Task: estimate the GGA-PBEsol result for zinc-blende BeS [F-43m] (+0.8% uniaxial strain along [111]).
Answer: hole effective mass (harmonic mean over directions) 0.463 m₀, E(ε) − E(0) 0.442 meV atom⁻¹ and longitudinal stress in uniaxial tension (+) or compression (−) 1.516 GPa

Q: What does LDA give for TiSiC2 [P-4m2] (remark: doubtful: the gap is so narrow that the bands may be inverted)?
A: The hole effective mass (harmonic mean over directions) is 1.121 m₀.

Task: estimate the non-SCC DFTB (tight binding) result for cubic boron nitride [No. 216].
Answer: hole effective mass (harmonic mean over directions) 0.637 m₀

Q: What does LDA give for tetragonal YScGa2N4 [No. 99] (remark: doubtful)?
A: The hole effective mass (harmonic mean over directions) is 0.391 m₀.

Q: What does revPBE+D3(BJ) give for w-boron arsenide?
A: The hole effective mass (harmonic mean over directions) is 0.294 m₀.

Q: What does rSCAN give for table salt?
A: The hole effective mass (harmonic mean over directions) is 1.311 m₀.

Q: What does GGA-PBEsol give for tetragonal Zn2HgSSe2 [No. 119]?
A: The hole effective mass (harmonic mean over directions) is 0.118 m₀, the Voigt–Reuss–Hill shear modulus is 23.44 GPa, the VRH Young's modulus is 62.66 GPa, the elastic modulus C11 is 101.6 GPa and the elastic modulus C12 is 34.64 GPa.

Task: estimate the r²SCAN result for cesium silver antimony chloride double perovskite [No. 225] (at 6 GPa).
Answer: hole effective mass (harmonic mean over directions) 0.317 m₀